Q: What does B3LYP-D4/C-PCM with no outer waters give for the aqueous species Mn(NH$_{3}$)(H$_{2}$O)$_{6}$²⁺ (pentagonal bipyramidal, sextet)?
A: The highest harmonic frequency is 3844 cm⁻¹.

Q: What does B3LYP-D4/C-PCM with no outer waters give for the [TaOF(OH)$_{4}$]²⁻ anion in water (octahedral structure, 2S + 1 = 1)?
A: The highest harmonic frequency is 3822 cm⁻¹.

Task: estimate the B3LYP-D4/C-PCM with no outer waters result for aqueous C6H12NO4⁻ (singlet, protonated at alcohol O ×2; ligand, in any protonation state: bicinate).
Answer: highest harmonic frequency 3458 cm⁻¹

Q: What does B3LYP-D4/C-PCM with no outer waters give for [Hf(C$_{10}$H$_{12}$N$_{2}$O$_{8}$)(H$_{2}$O)$_{2}$](aq) (dodecahedral, singlet, ligand bound by 2 amine N and 4 carboxyl O; ligand, in any protonation state: ethylenediaminetetraacetate)?
A: The highest harmonic frequency is 3820 cm⁻¹.

Task: estimate the B3LYP-D4/C-PCM with no outer waters result for aqueous [ReO3Cl(OH)(H2O)]⁻ (distorted octahedral, singlet).
Answer: highest harmonic frequency 3817 cm⁻¹

Task: estimate the B3LYP-D4/C-PCM with no outer waters result for aqueous [WO2(HPO4)(OH)2(H2O)]²⁻ (distorted octahedral, singlet, ligand bound by 1 phosphoryl O, protonated at phosphoryl O; ligand, in any protonation state: phosphate).
Answer: highest harmonic frequency 3802 cm⁻¹

Q: What does B3LYP-D4/C-PCM with no outer waters give for [RuO(HO$_{2}$)$_{2}$(O$_{2}$)(H$_{2}$O)](aq) (trigonal bipyramidal, triplet, ligand bound by 3 O, protonated at O ×2; ligand, in any protonation state: peroxide) (remark: a ligand is largely a radical, so the oxidation state is only formal)?
A: The highest harmonic frequency is 3713 cm⁻¹.

Task: estimate the B3LYP-D4/C-PCM with no outer waters result for [FeF(OH)(H$_{2}$O)$_{4}$](aq) (spin quintet, in an octahedral ligand field).
Answer: highest harmonic frequency 3838 cm⁻¹

Q: What does B3LYP-D4/C-PCM with no outer waters give for [Pd(C$_{2}$H$_{4}$NO$_{2}$)(H$_{2}$O)$_{2}$]+ in water (square planar, singlet, ligand bound by 1 amine N and 1 carboxyl O; ligand, in any protonation state: glycinate) (remark: a structure keeps a stray imaginary mode)?
A: The highest harmonic frequency is 3787 cm⁻¹.

Q: What does B3LYP-D4/C-PCM with no outer waters give for [TeCl$_{4}$(H$_{2}$O)$_{2}$](aq) (octahedral structure, 2S + 1 = 1)?
A: The highest harmonic frequency is 3806 cm⁻¹.

Task: estimate the B3LYP-D4/C-PCM with no outer waters result for [MnF$_{2}$(H$_{2}$O)$_{4}$]+ in water (spin quintet, in an octahedral ligand field).
Answer: highest harmonic frequency 3812 cm⁻¹

Task: estimate the B3LYP-D4/C-PCM with no outer waters result for aqueous C6H6O2 (singlet, protonated at phenolic O ×2; ligand, in any protonation state: catecholate).
Answer: highest harmonic frequency 3773 cm⁻¹

Task: estimate the B3LYP-D4/C-PCM with no outer waters result for [RuF4(H2O)2]− in water (spin-1/2 octahedral complex).
Answer: highest harmonic frequency 3783 cm⁻¹

Q: What does B3LYP-D4/C-PCM with no outer waters give for the aqueous species Zn(N$_{2}$H$_{4}$)(H$_{2}$O)$_{5}$²⁺ (octahedral, singlet, ligand bound by 1 amine N; ligand, in any protonation state: hydrazine)?
A: The highest harmonic frequency is 3828 cm⁻¹.

Task: estimate the B3LYP-D4/C-PCM with no outer waters result for aqueous [Pb(C2H2N3)(H2O)3]⁺ (distorted seesaw, singlet, ligand bound by 1 ring N; ligand, in any protonation state: 1,2,4-triazole).
Answer: highest harmonic frequency 3829 cm⁻¹

Task: estimate the B3LYP-D4/C-PCM with no outer waters result for the aqueous species In(C$_{3}$H$_{6}$NO$_{2}$)(H$_{2}$O)$_{4}$²⁺ (octahedral, singlet, ligand bound by 1 amine N and 1 carboxyl O; ligand, in any protonation state: L-alaninate).
Answer: highest harmonic frequency 3797 cm⁻¹

Task: estimate the B3LYP-D4/C-PCM with no outer waters result for [Ru(C$_{2}$H$_{5}$O$_{7}$P$_{2}$)(H$_{2}$O)$_{4}$](aq) (octahedral, doublet, ligand bound by 2 phosphoryl O, protonated at alcohol O and phosphoryl O; ligand, in any protonation state: 1-hydroxyethane-1,1-diphosphonate).
Answer: highest harmonic frequency 3793 cm⁻¹

Task: estimate the B3LYP-D4/C-PCM with no outer waters result for [SbF$_{5}$(OH)]⁻ in aqueous solution (octahedral structure, 2S + 1 = 1).
Answer: highest harmonic frequency 3744 cm⁻¹

Q: What does B3LYP-D4/C-PCM with no outer waters give for [MoCl$_{5}$(H$_{2}$O)](aq) (oct., spin mult. 2)?
A: The highest harmonic frequency is 3779 cm⁻¹.

Q: What does B3LYP-D4/C-PCM with no outer waters give for aqueous [Ce(NO3)(H2O)8]²⁺ (capped square antiprismatic, doublet, ligand bound by 1 O; ligand, in any protonation state: nitrate)?
A: The highest harmonic frequency is 3840 cm⁻¹.

Q: What does B3LYP-D4/C-PCM with no outer waters give for [Mn(CH$_{2}$N$_{5}$)(H$_{2}$O)$_{5}$]+ in water (octahedral, sextet, ligand bound by 1 ring N; ligand, in any protonation state: 5-aminotetrazolate)?
A: The highest harmonic frequency is 3833 cm⁻¹.

Task: estimate the B3LYP-D4/C-PCM with no outer waters result for aqueous [TiO(H3SiO4)2(H2O)3] (distorted octahedral, singlet, ligand bound by 2 O, protonated at O ×6; ligand, in any protonation state: silicate).
Answer: highest harmonic frequency 3823 cm⁻¹

Task: estimate the B3LYP-D4/C-PCM with no outer waters result for aqueous [Pb(C2H3N3)(H2O)5]²⁺ (distorted pentagonal pyramidal, singlet, ligand bound by 1 ring N, protonated at ring N; ligand, in any protonation state: 1,2,4-triazole).
Answer: highest harmonic frequency 3838 cm⁻¹

Q: What does B3LYP-D4/C-PCM with no outer waters give for [Hf(CHO$_{2}$)(OH)$_{3}$(H$_{2}$O)$_{2}$](aq) (distorted octahedral, singlet, ligand bound by 1 carboxyl O; ligand, in any protonation state: formate)?
A: The highest harmonic frequency is 3844 cm⁻¹.

Q: What does B3LYP-D4/C-PCM with no outer waters give for the aqueous species In(C$_{4}$H$_{4}$NO$_{2}$)(H$_{2}$O)$_{5}$²⁺ (octahedral, singlet, ligand bound by 1 amide N; ligand, in any protonation state: succinimidate)?
A: The highest harmonic frequency is 3799 cm⁻¹.

Q: What does B3LYP-D4/C-PCM with no outer waters give for [VO(O$_{2}$)(H$_{2}$O)$_{4}$]+ in water (distorted pentagonal bipyramidal, singlet, ligand bound by 2 O; ligand, in any protonation state: peroxide)?
A: The highest harmonic frequency is 3827 cm⁻¹.

Q: What does B3LYP-D4/C-PCM with no outer waters give for the aqueous species Ru(C$_{5}$HF$_{6}$O$_{2}$)(H$_{2}$O)$_{4}$²⁺ (octahedral, doublet, ligand bound by 2 carbonyl O; ligand, in any protonation state: hexafluoroacetylacetonate)?
A: The highest harmonic frequency is 3779 cm⁻¹.

Q: What does B3LYP-D4/C-PCM with no outer waters give for aqueous [Mn(OH)3(H2O)3] (octahedral, quintet)?
A: The highest harmonic frequency is 3839 cm⁻¹.

Q: What does B3LYP-D4/C-PCM with no outer waters give for [Cu(C$_{5}$H$_{7}$O$_{2}$)(OH)(H$_{2}$O)$_{2}$](aq) (square pyramidal, doublet, ligand bound by 2 carbonyl O; ligand, in any protonation state: acetylacetonate)?
A: The highest harmonic frequency is 3844 cm⁻¹.

Task: estimate the B3LYP-D4/C-PCM with no outer waters result for aqueous [Cu(C2H6O7P2)(H2O)]⁻ (distorted T-shaped, singlet, ligand bound by 2 phosphoryl O, protonated at alcohol O and phosphoryl O ×2; ligand, in any protonation state: 1-hydroxyethane-1,1-diphosphonate).
Answer: highest harmonic frequency 3820 cm⁻¹

Task: estimate the B3LYP-D4/C-PCM with no outer waters result for the aqueous species In(C$_{3}$H$_{6}$NO$_{3}$)(H$_{2}$O)$_{4}$²⁺ (octahedral, singlet, ligand bound by 1 amine N and 1 carboxyl O, protonated at alcohol O; ligand, in any protonation state: L-serinate).
Answer: highest harmonic frequency 3799 cm⁻¹

Q: What does B3LYP-D4/C-PCM with no outer waters give for aqueous [Ru(C2H8N2)(H2O)4]²⁺ (octahedral, singlet, ligand bound by 2 amine N; ligand, in any protonation state: ethylenediamine)?
A: The highest harmonic frequency is 3816 cm⁻¹.